First-principles data

Compound, Space group, Case, Theory, Remark, Result
CaB4O6F2, P-1, at 300 K, r²SCAN, -, median lifetime (heat carriers along the best direction) 1.5 ps
monoclinic OsAgRbBr6, C2, -, r2SCAN+rVV10 shifted to the HSE06 gap, -, refractive index at 589 nm 1.50; direct absorption at 589 nm 21 per μm
orthorhombic PtRuWV, Pmmm, -, r²SCAN, -, field gradient's asymmetry (W) 0.52
orthorhombic Bi2Ba2O7, Imma, "Bi_Ba center, lattice site 4a (0 0 0), host decomposition products as atomic reservoirs", r2SCAN with HSE06 band edges, "further charges may be stable; Its formation energy is below zero at every Fermi level, so either the crystal takes up this defect in bulk, or a competing phase that would limit it isn't listed", formation energy with Fermi level at valence band top (charge +1) -1.69 eV; formation energy with Fermi level at valence band top (charge 0) -0.27 eV
ThNBr, P4/nmm, interstitial N, r2SCAN+rVV10 with HSE06 band edges, -, transition level above valence band (+5/+3) 0.22 eV; transition level below conduction band (+5/+3) 3.41 eV
VRh2Pd, P4/mmm, -, r2SCAN with spin–orbit coupling, -, magnetic anisotropy constant 0.0052 MJ/m³; magnetic anisotropy energy 0.0018 meV per magnetic atom
wurtzite ZnO, P63mc, Re_Zn center, r2SCAN with HSE06 band edges, -, transition level above valence band (+4/+3) 0.34 eV; transition level below conduction band (+4/+3) 2.18 eV
Ca4IrSn, C2/c, -, r²SCAN, -, field gradient Vzz (Ir) -37.4 ×10²¹ V/m²; field gradient's asymmetry (Ir) 0.36; quadrupole coupling size (Ir) 737 MHz; highest NQR line (Ir) 376 MHz